formula & space group & functional & result \\
\hline
AgAu5Al4 & Immm & r2SCAN meta-GGA & nearest-neighbour Au–Al distance 2.64 Å; shortest Ag–Ag distance 2.87 Å \\
tetragonal Y$_4$Bi$_2$Sb & I-42d & r2SCAN+rVV10 & nearest-neighbour Y–Sb distance 3.09 Å; nearest-neighbour Y–Bi distance 3.13 Å \\
Li2NpO4 & Pnma & r2SCAN+U & nearest-neighbour Np–O distance 1.88 Å; nearest-neighbour Li–O distance 1.89 Å \\
K3SnTe3 & P21/c & r2SCAN+rVV10 & nearest-neighbour Sn–Te distance 2.74 Å; nearest-neighbour K–Te distance 3.43 Å \\
monoclinic Mg$_2$Ag$_3$Ga$_8$ & C2/m & r2SCAN meta-GGA & shortest Ga–Ga distance 2.51 Å; nearest-neighbour Ag–Ga distance 2.64 Å; nearest-neighbour Mg–Ga distance 2.74 Å \\
tetragonal HfPdPtAu & I-4m2 & r2SCAN meta-GGA & nearest-neighbour Hf–Pd distance 2.86 Å; nearest-neighbour Hf–Pt distance 2.86 Å; nearest-neighbour Pd–Au distance 2.86 Å \\
cubic Au$_4$SnSb$_3$ & Pm-3m & r2SCAN meta-GGA & nearest-neighbour Au–Sb distance 2.85 Å; nearest-neighbour Au–Sn distance 2.85 Å \\
rhombohedral ZnAlPSe & R3m & r2SCAN meta-GGA & nearest-neighbour Zn–P distance 2.33 Å; nearest-neighbour Al–P distance 2.37 Å; nearest-neighbour Al–Se distance 2.44 Å \\
triclinic Fr$_4$PdSi$_2$O$_7$ & P-1 & r2SCAN meta-GGA & nearest-neighbour Si–O distance 1.59 Å; nearest-neighbour Pd–O distance 2.05 Å; nearest-neighbour Fr–O distance 3.05 Å \\
triclinic Cr$_4$RhIr$_7$ & P-1 & r2SCAN meta-GGA & nearest-neighbour Cr–Ir distance 2.61 Å; nearest-neighbour Cr–Rh distance 2.64 Å \\
Rb2KMoO4 & C2 & r2SCAN+U & nearest-neighbour Mo–O distance 1.84 Å; nearest-neighbour K–O distance 2.61 Å; nearest-neighbour Rb–O distance 2.76 Å \\
Sr5Cu2 & C2/c & r2SCAN meta-GGA & nearest-neighbour Sr–Cu distance 3.15 Å \\